First-principles data

SiPh(OMe)3 adsorbed on bare W(110) (coverage 0.67 per nm², intact) was studied in r2SCAN+rVV10, where its deformation energy of the surface equals 0.39 eV, its deformation energy of the adsorbate equals 2.24 eV, its interaction energy of the deformed adsorbate and surface equals -7.35 eV and its nonlocal dispersion term of the adsorption energy equals -1.26 eV.
Within PBEsol + SOC + Landauer transport, the asymmetric 52.2° grain boundary (3 -4 0)/(2 -11 10) (Σ75) in fcc Ir (remark: the same calculation in r2SCAN missed its lab check) is found to have a specific resistance of 0.612 fΩ m², a mean electron reflection probability (incident from the (3 -4 0) grain) of 54.5 %, a mean electron reflection probability (incident from the (2 -11 10) grain) of 53.9 % and a Landauer conductance per area of 0.8862 ×10¹⁵ S/m².
Within r2SCAN-D4//ωB97X-D3(BJ), the gas-phase ion-pair formation e⁻ + InCl2(Me-amd) → InCl2⁻ + Me-amd⁺ (rearranged) + e⁻ (Me-amd: N,N'-dimethylacetamidinato) (remark: not checked against measurements) is found to have a thermochemical threshold energy at 0 K of 8.32 eV.
Within HSE06 on r2SCAN geometries, aluminum(III) oxide (Al2O3) (R-3c) (corundum-type structure, in tension along [10-1-1], other stresses relaxed) (remark: the same calculation in r2SCAN missed its lab check) is found to have an ideal tensile strength (estimated at r2SCAN's peak strain) of 20.0 GPa.
A Ru atom (bonded to 7 C, and to 3 Ru of the surface) of intact adsorbed tricarbonyl(2,3-dimethylbutadiene)ruthenium on bare Ru(0001) slab (coverage 0.99 per nm²) was studied in PBEsol ΔSCF on r2SCAN+rVV10 geometries (remark: not checked against measurements; at best metastable, as a reacted form is lower; less sure for a transition metal in a compound), where its core-level Ru 3d5/2 binding-energy shift (relative to Ru bonded to 7 C in gaseous Ru(dmbd)(CO)3, after adding the adsorbate-free surface's work function) equals -1.54 eV.
dissociative electron attachment to gas-phase WFCl yielding Cl⁻ and WF was studied in r2SCAN-D4//ωB97X-D3(BJ) (remark: not checked against measurements; includes a large, rough spin-orbit shift; a ground state's spin is unsure), where its thermochemical threshold energy at 0 K equals 0.91 eV.
the reaction CHC* → CH* + C* on Co/Si-terminated CoSi(100) was studied in RPBE//rev-vdW-DF2 (remark: not checked against measurements; the surface itself rearranges), where its reaction energy (each species adsorbed separately) equals 1.03 eV.
Within ωB97M-V/C-PCM//B3LYP-D4, Nb-O bond breaking by H2O2(aq), without O-O scission, in Nb2O5 modeled as a NbO(OH)2-ONbO(OH)2 cluster (3 further explicit waters, etchant at 1 mol/L, a path on which the metal first binds the new group) (remark: this method missed its lab check; the metal has fewer neighbors than in many solids, so may react far more easily than its film; the metal may hold too few waters; ωB97M-V's barriers on metals are below measured ones; forms with a further bridge, which can be much lower, were left out) is found to have a Gibbs energy barrier at 25 °C (largest rise from the reactants or any minimum reached first) of 8.5 kJ/mol and a log10 of the Eyring rate per bond in s⁻¹ (25 °C, 1 mol/L of etchant) of 11.3.
A surface Mo atom (bonded to 10 Mo, and to Br and Hf of the adsorbate; level with the adsorbate-free surface's top heavy atom; one of 4 alike) beside intact adsorbed HfBr4 on bare Mo(110) (coverage 0.89 per nm²) was studied in PBEsol ΔSCF on r2SCAN+rVV10 geometries (remark: its lab check passed, but had no case like this; partly dissociated, with a bond stretched by over 18%), where its core-level Mo 3d5/2 binding energy (from the Fermi level, calibrated to one measured line) equals 227.64 eV and its core-level Mo 3d5/2 binding-energy shift (relative to the substrate's own line) equals -0.25 eV.
The reaction As (second layer) + Si (top layer) → As (top layer) + Si (second layer) (direct exchange between the top two layers; the two bonded atoms swap places directly, with no adatom or vacancy to help) on clean strained Si(001)-(2×1), ε_∥ = −1.5% (2.29 nm² cell) was studied in RPBE//r2SCAN+rVV10 (remark: not checked against measurements), where its activation barrier equals 0.84 eV and its reverse barrier equals 1.79 eV.
Within r2SCAN+rVV10, AbC AcB-stacked antiparallel bilayer PtS2 (under a vertical pressure of 4 GPa, sites lettered from the bottom, anions in capitals) (remark: not checked against measurements) is found to have a valence band maximum relative to the vacuum above (at 0.23 of the way from Γ to K) of -5.835 eV, a share of the valence band maximum on layer 1 from the bottom of 55 %, a share of the valence band maximum on layer 2 from the bottom of 45 %, a conduction band minimum relative to the vacuum above (at 0.50 of the way from Γ to M) of -4.717 eV, a share of the conduction band minimum on layer 1 from the bottom of 40 % and a share of the conduction band minimum on layer 2 from the bottom of 60 %.
Within r²SCAN, monoclinic (P21/c) HfO2 with Al on 3.12% of the cation sites, Gd on 3.12% of the cation sites and compensating vacancies on 1.56% of the O sites (stress-free, one quasi-random Hf30AlGdO63 cell) is found to have a mean static permittivity (at fixed strain) of 17.8, a lowest principal static permittivity (at fixed strain) of 15.2, a middle principal static permittivity (at fixed strain) of 18.8 and a highest principal static permittivity (at fixed strain) of 19.4.